Computed values

formula; space group; functional; remark; result
CuZnHgBSe4; I-4; HSE06; -; "calculated smallest direct gap 1.323 eV; directionally averaged hole effective mass (harmonic mean) 0.279 m₀"
tetragonal Au2Rh5Mn; No. 139; PBEsol; not the ground state; net magnetization 0.3 Bohr magnetons per atom
monoclinic PbSrBa2S4; No. 10; HSE06; doubtful; directionally averaged hole effective mass (harmonic mean) 0.584 m₀
orthorhombic Hg4CdSeTe4; No. 44; Stillinger-Weber (force field); -; atomic volume 32 A^3/atom